Calculated properties

Task: estimate the r2SCAN+U result for Zn2MnFe3O8 [C2/m] (remark: the magnetic order is undecided).
Answer: net magnetization 0.79 μ_B/atom

Task: estimate the band alignment in G0W0 (on r2SCAN's bands) result for the (0001) surface of Bi2Ge2S5 [P-3m1] (remark: the crystal distorts in a learned potential).
Answer: IP (G0W0, most stable surface) 6.27 eV and electron affinity χ at the G_0W_0 level 5.26 eV

Task: estimate the r2SCAN+U result for the Al$_{3}$MoO$_{6}$ (01$\bar{1}$8) surface [#155].
Answer: γ$_{surf}$ 1.73 J/m2

Q: What does PBEsol give for Sc$_{4}$SnSe$_{3}$ [#139]?
A: The ρ$_{calc}$ is 5.31 g/cc, the decomposition energy (negative if stable) is 59 meV atom⁻¹ and the density of states at the Fermi level is 0.43 per eV per atom.

Task: estimate the r2SCAN result for the Ru$_{2}$PtZn$_{6}$ (001) surface [#139].
Answer: γ$_{surf}$ 0.91 J/m2

Q: What does r2SCAN+rVV10 give for the As$_{23}$Se$_{2}$S$_{24}$Br$_{23}$ (100) surface [#1]?
A: The γ$_{surf}$ is 0.17 J/m2.

Task: estimate the PBEsol result for rubidium lead trichloride (RbPbCl$_{3}$) [#62].
Answer: rigidity modulus 8 GPa and modulus of elasticity 20 GPa

Task: estimate the r2SCAN result for the K$_{2}$Ta$_{3}$S$_{6}$ (0001) surface [#193].
Answer: E$_{vac}$ − E$_{F}$ 1.63 eV